When Ac2O2BrCl (space group P4mm) is calculated with DFT (LDA) (remark: doubtful: it includes the strain energy of another functional's geometry), the enthalpy of mixing ΔH_mix from the P4/nmm end members AcOBr and AcOCl is 5.965 meV per atom. When a (100)-oriented Sr2MnO3F surface (space group P4/nmm) (5.7 Å film) is calculated with DFT-r2SCAN (remark: not the ground state), the WF is 2.61 eV. When a neutral Ir vacancy (site 3 of 3) in Ir3Rh (space group C2/m) (32-atom cell, Ir-rich) is calculated with DFT-HSE06 (remark: doubtful: it includes the strain energy of another functional's geometry), the E_form is 2.25 eV. We ran optB86b-vdW on SrCo3Rh2P2 (space group Cm) (remark: doubtful: it includes the strain energy of another functional's geometry) and found that its enthalpy of mixing ΔH_mix from the Immm end members SrRh5P2 and SrCo5P2 is 15.01 meV per atom. We ran SCAN+rVV10 on Pb substituting for Zr in rock-salt ZrC (space group Fm-3m) (1 in 16) and found that its average DOS within approximately ±0.4 eV of the Fermi level is 0.199 states/eV per atom. When a neutral carbon interstitial defect in Mg2NiIn8 (space group P4/mmm) (33-atom cell, from the pure elements) is calculated with SOGGA (remark: doubtful: it includes the strain energy of another functional's geometry), the E_form is 2.65 eV. We ran DFT-PBEsol on TaTi2WMo2 (space group P4/mmm) and found that its Debye temperature from elastic constants is 271.2 K. When a neutral hydrogen interstitial defect in VMo2NbS8 (space group Cm) (24-atom cell) is calculated with r2SCAN+D3(BJ), the maximum change in position of a host atom is 0.042 Å. We ran DFT-HSE06 on a neutral zinc-site vacancy (site 2 of 2) in CdZn2Te3 (space group C2221) (24-atom cell, from the pure elements) (remark: doubtful: it includes the strain energy of another functional's geometry) and found that its E_form is 3.30 eV. When a neutral iron-on-cobalt antisite in CuFeCo4Se8 (space group I-4m2) (28-atom cell, from the pure elements) is calculated with DFT-PBEsol (remark: not the ground state; doubtful), the E_form is 0.21 eV. We ran SCAN on the (010) surface of BeHg5Te6 (space group Cm) (6.7 Å film) and found that its ionisation energy is 5.16 eV. We ran PET-MAD-S 1.6+D3(BJ) (machine-learned potential) on Mg2Cd3Se2Te3 (space group Imm2) and found that its volume is 31.3 Å3/atom. When the (100) surface of HfTi2C (space group Cmmm) (6.9 Å film) is calculated with r2SCAN+SOC, the average DOS within approximately ±0.2 eV of the Fermi level is 1.020 states/eV per atom. We ran DFT-r2SCAN on substitutional mercury on the silver site in La2Ag2O5 (space group C2/m) (1 in 8) and found that its lattice constant a is 13.08 Å, its unit-cell edge length b is 4.217 Å, its lattice constant c is 5.317 Å, its average distance from the dopant site to its 4 nearest neighbors is 2.246 Å and its change in average atomic volume is 0.427 %. We ran r2SCAN+rVV10 on substitutional cobalt on the nickel site (next to 2 Ag, 4 Cu, 4 Ni and 2 Sn) in Ni8AgCu4Sn3 (space group Pmmm) (1 in 16) and found that its substitutional energy is 0.81 eV. We ran TM on LaHfP2 (space group R-3m) and found that its average DOS within approximately ±0.4 eV of the Fermi level is 0.356 states/eV per atom. When Co6Mg3Al2Si (space group Immm) is calculated with DFT-r2SCAN, the formation energy is -0.15 eV/atom. When RbAu3Se2 (space group P-3m1) is calculated with vdW-DF, the arithmetic mean of the Voigt and Reuss shear moduli is 7.54 GPa, the polycrystalline Young's modulus (Hill) is 19.25 GPa, the elastic constant C11 is 30.17 GPa, the elastic constant C12 is 13.54 GPa, the elastic constant C13 is 10.09 GPa and the elastic constant C33 is 13.96 GPa. We ran PET-OMAD-S (machine-learned potential) on a neutral palladium-site vacancy in Y2Pd2Ga (space group P4/mbm) (30-atom cell, from the pure elements) and found that its E_form is 1.48 eV. We ran DFT (LDA) on a (110)-oriented PdCd surface (space group P4/mmm) (10.6 Å film) and found that its average DOS within approximately ±0.2 eV of the Fermi level is 0.348 states/eV per atom. We ran DFT-PBEsol on PbRuO3 (space group P63mc) and found that its average DOS within approximately ±0.4 eV of the Fermi level is 0.573 states/eV per atom. We ran DFT-r2SCAN on a (110)-oriented Sc3Rh2Al surface (space group P4/mmm) (9.1 Å film) and found that its average nearest-neighbour interatomic distance is 2.723 Å, its slab thickness d between the centres of the outermost atoms is 7.098 Å and its closest atom–atom distance is 2.600 Å. We ran DFT-HSE06 on a (11-20)-oriented AuBi2Sb surface (space group R-3m) (10.7 Å film) and found that its WF is 4.36 eV. When Sc3Rh (space group Pnma) is calculated with vdW-DF2 (remark: doubtful: it includes the strain energy of another functional's geometry), the formation energy is -0.58 eV/atom.